Na2MgMn2O6 [C2/m, monoclinic] was studied in r2SCAN+U, where its volume equals 11 Å³ per atom.

Within DFT-r2SCAN, Y2MgGa9 [P4/mmm, tetragonal] is found to have a mean Bader charge (Y) of 1.50 e, a mean Bader charge (Mg) of 1.59 e and a mean Bader charge (Ga) of -0.51 e.